Calculated properties

Formula, Symmetry, System, Functional, Remark, Calculated minimum vertical band gap [eV]
Ba₄Au₂SbP, P2/m, at the lattice parameters of Ba₄Au₂AsP, WC, doubtful: the gap is so narrow that the bands may be crossed or inverted, 0.123